Simulation summary

crystal, symmetry, case, method, remark, result
WC, "P-6m2, no. 187", "WC-type crystal, [10-10] tensile test, cell otherwise free to relax", r²SCAN, -, strain energy at 1% tensile strain 2.1 meV per atom; strain energy at 2.5% tensile strain 12.7 meV per atom; strain energy at 5% tensile strain 49.0 meV per atom; strain energy at 7.5% tensile strain 105.7 meV per atom; strain energy at 10% tensile strain 180.5 meV per atom; strain energy at 12.5% tensile strain 270.2 meV per atom
C, "Fd-3m, no. 227", "(100) biaxial tension, equal in-plane strains, zero out-of-plane normal stress", r²SCAN, -, energy relative to the unstrained crystal at 12% in-plane biaxial strain 479.8 meV per atom; energy relative to the unstrained crystal at 14% in-plane biaxial strain 627.8 meV per atom; energy relative to the unstrained crystal at 16% in-plane biaxial strain 788.2 meV per atom; energy relative to the unstrained crystal at 18% in-plane biaxial strain 958.8 meV per atom; energy relative to the unstrained crystal at 20% in-plane biaxial strain 1137.3 meV per atom; energy relative to the unstrained crystal at 22% in-plane biaxial strain 1321.9 meV per atom
AlN, "P6_3mc, no. 186", "wurtzite-type, sheared along [-12-10] on (10-10) with the remaining stresses relaxed to zero", r²SCAN, -, energy increase ΔE relative to the unsheared crystal at 1.4% shear strain 0.9 meV per atom; energy increase ΔE relative to the unsheared crystal at 3.5% shear strain 5.4 meV per atom; energy increase ΔE relative to the unsheared crystal at 7% shear strain 21.2 meV per atom; energy increase ΔE relative to the unsheared crystal at 10.5% shear strain 46.6 meV per atom; energy increase ΔE relative to the unsheared crystal at 14% shear strain 80.1 meV per atom; energy increase ΔE relative to the unsheared crystal at 17.5% shear strain 120.0 meV per atom
TaN, "P-6m2, no. 187", "WC-type, uniaxial strain perpendicular to (10-10), lateral lattice parameters fixed", r²SCAN, -, strain energy at 18% tensile strain 508.9 meV per atom; strain energy at 21% tensile strain 639.9 meV per atom; strain energy at 24% tensile strain 764.9 meV per atom
AuAl2, Fm-3m, "fluorite-type structure, in shear on (001) along [100], other stresses relaxed", r²SCAN, -, energy increase ΔE relative to the unsheared crystal at 1.4% shear strain 0.6 meV per atom; energy increase ΔE relative to the unsheared crystal at 3.5% shear strain 3.6 meV per atom; energy increase ΔE relative to the unsheared crystal at 7% shear strain 14.2 meV per atom; energy increase ΔE relative to the unsheared crystal at 10.5% shear strain 29.8 meV per atom; energy increase ΔE relative to the unsheared crystal at 14% shear strain 48.1 meV per atom
NiAl, "Pm-3m, no. 221", "(111) biaxial tension, equal in-plane strains, zero out-of-plane normal stress", r²SCAN, past the first instability in r2SCAN, energy relative to the unstrained crystal at 22% in-plane biaxial strain 810.6 meV per atom; energy relative to the unstrained crystal at 24% in-plane biaxial strain 913.5 meV per atom
Nb, "Im-3m, no. 229", "stretched along [110], otherwise unconstrained", r²SCAN, the structure may change to another form before the highest stress; past the first instability in r2SCAN, strain energy at 45% tensile strain 849.6 meV per atom
LiTaO3, "R3c, no. 161", "LiNbO3 structure, under uniaxial compressive stress along [2-1-10]", r²SCAN, -, E_strain at 0.8% compressive strain 0.5 meV per atom; E_strain at 2% compressive strain 3.1 meV per atom; E_strain at 4% compressive strain 12.0 meV per atom; E_strain at 6% compressive strain 26.8 meV per atom; E_strain at 8% compressive strain 47.4 meV per atom; E_strain at 10% compressive strain 73.4 meV per atom
Ir, "Fm-3m, no. 225", "(111)[1-10] shear loading, all other σij = 0", r²SCAN, -, energy increase ΔE relative to the unsheared crystal at 1.4% shear strain 1.9 meV per atom; energy increase ΔE relative to the unsheared crystal at 3.5% shear strain 11.6 meV per atom; energy increase ΔE relative to the unsheared crystal at 7% shear strain 45.7 meV per atom; energy increase ΔE relative to the unsheared crystal at 10.5% shear strain 98.9 meV per atom
Si, "Fd-3m, no. 227", "(111)[-1-12] shear loading, all other σij = 0", r²SCAN, -, energy increase ΔE relative to the unsheared crystal at 1.4% shear strain 0.8 meV per atom; energy increase ΔE relative to the unsheared crystal at 3.5% shear strain 4.8 meV per atom; energy increase ΔE relative to the unsheared crystal at 7% shear strain 19.6 meV per atom; energy increase ΔE relative to the unsheared crystal at 10.5% shear strain 44.9 meV per atom; energy increase ΔE relative to the unsheared crystal at 14% shear strain 81.0 meV per atom; energy increase ΔE relative to the unsheared crystal at 17.5% shear strain 127.6 meV per atom
GaAs, F-43m, "in uniaxial strain normal to (110), lateral lattice held", r²SCAN, -, strain energy at 1.2% tensile strain 1.4 meV per atom; strain energy at 3% tensile strain 8.6 meV per atom; strain energy at 6% tensile strain 32.6 meV per atom; strain energy at 9% tensile strain 68.8 meV per atom; strain energy at 12% tensile strain 114.6 meV per atom; strain energy at 15% tensile strain 167.6 meV per atom
MoSi2, I4/mmm, "C11b structure, in hydrostatic tension", r²SCAN, -, energy change ΔE from the unstrained state at 12% average linear strain 778.5 meV per atom; energy change ΔE from the unstrained state at 14% average linear strain 984.9 meV per atom